vdW-DF-cx run on monoclinic ordered GeSe0.75Te0.25 (Pm, No. 6), -3% biaxial strain in the (001) plane finished: energy difference ΔE with respect to the unstrained lattice = 16.01 meV per atom, average in-plane stress (σxx + σyy)/2 (tensile > 0) = -3.603 GPa
DFT (PBEsol) run on B2 ErZn (Pm-3m), -1% uniaxial strain along [110] finished: density of electronic states g(E) within roughly 0.2 eV on either side of the Fermi level = 2.336 states/eV per atom, mean Fermi speed = 1.236 10⁵ m/s, spin polarisation of the electronic states near the Fermi level = -74.93 %, maximum atom-resolved spin moment = 2.437 Bohr magnetons, energy difference ΔE with respect to the unstrained lattice = 0.647 meV per atom, applied uniaxial stress (σ > 0 for tension) = -0.895 GPa
MACE-MPA-0 (machine-learned potential) run on Ti2MoFe (P2/m) (remark: without LO-TO splitting) finished: highest-frequency Γ mode without LO–TO splitting = 287 cm⁻¹
r2SCAN+rVV10 run on monoclinic PbGe3Se4 (Pm, No. 6), +3% biaxial strain in the (001) plane finished: harmonic mean of the directional hole effective masses = 0.743 m_0, energy difference ΔE with respect to the unstrained lattice = 10.65 meV per atom, average in-plane stress (σxx + σyy)/2 (tensile > 0) = 2.217 GPa
PET-OMat-S (machine-learned potential) run on tetragonal WNb2HfN2 (P4mm, No. 99) finished: compression modulus = 226 GPa
rev-vdW-DF2 run on beta-tetrabromosilane, at 1 GPa finished: me* = 0.58 m_0
DFT (PBE) run on orthorhombic WTi3Si8 (Amm2, No. 38) finished: E_f = -0.40 eV atom⁻¹
rVV10 run on trigonal Ga3InN3Sb (P3m1, No. 156), -0.8% biaxial strain in the (0001) plane finished: density of electronic states g(E) within roughly 0.2 eV on either side of the Fermi level = 0.135 states/eV per atom, energy difference ΔE with respect to the unstrained lattice = 1.944 meV per atom, average in-plane stress (σxx + σyy)/2 (tensile > 0) = -2.250 GPa